Computed values

formula  symmetry  system  method  refractive index at 589 nm (for photon energies below the direct gap)  optical birefringence at λ = 589 nm (provided ħω is below the direct bandgap)
Rb2GeF6  #164  gap: HSE06, wavelength: 589, thickness: 500  r2SCAN with independent particles and HSE06's gap, at 589 nm  1.45  0.010